{"formula": "parallel-plate capacitor of wurtzite-type ZnO(0001) with both Ta(110) plates grounded", "case": "8 cation planes (monodomain), bcc tantalum electrodes strained to the film", "xc": "r2SCAN+rVV10", "remark": "this method missed its lab check; an electrode reconstructed; an interface reacted; a band edge is near the Fermi level in r2SCAN+rVV10, so carriers may spill into the film; includes any change in the interface's bonding", "change in the electron barrier on polarization switching (pointing away from the electrode minus toward it) [eV]": -0.64, "effective screening length [Å]": -0.032}
{"formula": "parallel-plate capacitor of wurtzite-type Al0.67Sc0.33N(0001) with both W(110) plates grounded", "case": "8 cation planes thick, ordered alloy with zigzag chains of the rarer cation, bcc W strained to fit the film, abrupt single-domain model, with 1/3 N removed for each outermost cation at its top interface, at the top electrode", "xc": "PBEsol on r2SCAN+rVV10 geometries", "remark": "the same calculation in r2SCAN+rVV10 missed its lab check; includes any change in the interface's bonding", "change in the electron barrier on polarization switching (pointing away from the electrode minus toward it) [eV]": -0.15}
{"formula": "ferroelectric Pca2_1 Hf0.5Zr0.5O2(001) film sandwiched between O-terminated RuO2(100) electrodes under short-circuit conditions", "case": "8 cation planes thick, ordered alloy, rutile RuO2 strained to fit the film, abrupt single-domain model, polarization counted from cubic fluorite, with 1/2 O added and 1/2 H added for each outermost cation at its top interface, at the bottom electrode", "xc": "RPBE on r2SCAN+rVV10 geometries", "remark": "the same calculation in r2SCAN+rVV10 missed its lab check; sensitive to spin; includes any change in the interface's bonding", "change in the electron barrier on polarization switching (pointing away from the electrode minus toward it) [eV]": 1.39}
{"formula": "Pca2_1 Hf0.5Zr0.5O2(001) ferroelectric capacitor with ZrN(110) top and bottom electrodes in short circuit", "case": "film thickness 8 cation planes, ordered cation arrangement, misfit strain taken up by rock-salt ZrN, sharp interfaces, no domain walls, P measured from cubic fluorite", "xc": "TASK on r2SCAN+rVV10 geometries", "remark": "the same calculation in r2SCAN+rVV10 missed its lab check; the electrode is strained by up to 6.4%; an electrode reconstructed; includes any change in the interface's bonding", "change in the electron barrier on polarization switching (pointing away from the electrode minus toward it) [eV]": 0.28}
{"formula": "short-circuited TiC(111)/wz-Ga0.67Sc0.33N(0001)/TiC(111) heterostructure with each electrode terminated by its C plane", "case": "film thickness 8 cation layers, ordered zigzag chains of the minor cation, B1-TiC constrained to the film's in-plane lattice, one domain", "xc": "PBEsol on r2SCAN+rVV10 geometries", "remark": "the same calculation in r2SCAN+rVV10 missed its lab check; the electrode is strained by up to 6.3%; an electrode reconstructed; an interface reacted; includes any change in the interface's bonding", "change in the electron barrier on polarization switching (pointing away from the electrode minus toward it) [eV]": -0.13}
{"formula": "tetragonal (P4mm) PbTiO3(001) sandwiched between short-circuited Rh(001) electrodes", "case": "16 cation planes thick, ending in TiO2 below and PbO above, fcc Rh strained to fit the film, abrupt single-domain model, at the bottom electrode", "xc": "r2SCAN+rVV10", "remark": "this method missed its lab check; carriers spilled into the film in r2SCAN+rVV10, so barriers and fields reflect a pinned band edge, not the interface; includes any change in the interface's bonding", "change in the electron barrier on polarization switching (pointing away from the electrode minus toward it) [eV]": 1.31, "effective screening length [Å]": 0.075}
{"formula": "shorted capacitor of wurtzite Al0.67Sc0.33N (0001) on Ti-ended TiN(111) and under W(110)", "case": "8 cation planes thick, ordered alloy with zigzag chains of the rarer cation, rock-salt TiN and bcc W strained to fit the film, abrupt single-domain model, at the top electrode", "xc": "PBEsol with a finer k-mesh on r2SCAN+rVV10 geometries", "remark": "the same calculation in r2SCAN+rVV10 missed its lab check; the bottom electrode is strained by up to 5.6%; includes any change in the interface's bonding", "change in the electron barrier on polarization switching (pointing away from the electrode minus toward it) [eV]": -0.41}
{"formula": "ferroelectric Pca2_1 ZrO2(001) film sandwiched between Ti-terminated TiN(111) electrodes under short-circuit conditions", "case": "8 cation planes thick, rock-salt TiN strained to fit the film, abrupt single-domain model, polarization counted from cubic fluorite, with 1/2 O added and 1/2 H added for each outermost cation at its top interface, at the bottom electrode", "xc": "PBEsol with a finer k-mesh on r2SCAN+rVV10 geometries", "remark": "the same calculation in r2SCAN+rVV10 missed its lab check; a band edge is near the Fermi level in r2SCAN+rVV10, so carriers may spill into the film; electrons in the film probably pin an interface's barrier; includes any change in the interface's bonding", "change in the electron barrier on polarization switching (pointing away from the electrode minus toward it) [eV]": 0.50}
{"formula": "ferroelectric o-phase (Pca21) Hf0.5Zr0.5O2 (001) layer between two grounded Mo (110) contacts", "case": "8 cation planes thick, ordered alloy, bcc Mo strained to fit the film, abrupt single-domain model, polarization counted from cubic fluorite, with La in place of all the outermost cations and 1/2 O removed for each outermost cation at its top interface, at the bottom electrode", "xc": "PBEsol with a finer k-mesh on r2SCAN+rVV10 geometries", "remark": "the same calculation in r2SCAN+rVV10 missed its lab check; includes any change in the interface's bonding", "change in the electron barrier on polarization switching (pointing away from the electrode minus toward it) [eV]": 0.10}
{"formula": "tetragonal (P4mm) PbZr0.5Ti0.5O3(001) sandwiched between short-circuited Au(001) electrodes", "case": "17 cation planes thick, ending in PbO, ordered alloy, fcc Au strained to fit the film, abrupt single-domain model", "xc": "LDA on r2SCAN+rVV10 geometries", "remark": "the same calculation in r2SCAN+rVV10 missed its lab check; includes any change in the interface's bonding", "change in the electron barrier on polarization switching (pointing away from the electrode minus toward it) [eV]": 1.10}
{"formula": "a shorted capacitor of polar (Pca21) Hf0.5Zr0.5O2 (001) on Ti-ended TiN(111) and under Nb-ended NbN(111)", "case": "8 cation planes thick, ordered alloy, rock-salt TiN and rock-salt NbN strained to fit the film, abrupt single-domain model, polarization counted from cubic fluorite, at the bottom electrode", "xc": "spin-polarized r2SCAN+rVV10 on geometries relaxed without spin", "remark": "the same calculation in r2SCAN+rVV10 missed its lab check; an electrode reconstructed; electrons in the film probably pin an interface's barrier; includes any change in the interface's bonding", "change in the electron barrier on polarization switching (pointing away from the electrode minus toward it) [eV]": 0.43}
{"formula": "wurtzite Al0.67Sc0.33N(0001) grown on Pt(111) and capped with W(110), under short-circuit conditions", "case": "8 cation planes thick, ordered alloy with zigzag chains of the rarer cation, fcc Pt and bcc W strained to fit the film, abrupt single-domain model, at the bottom electrode", "xc": "LDA on r2SCAN+rVV10 geometries", "remark": "the same calculation in r2SCAN+rVV10 missed its lab check; an electrode reconstructed; includes any change in the interface's bonding", "change in the electron barrier on polarization switching (pointing away from the electrode minus toward it) [eV]": -0.38}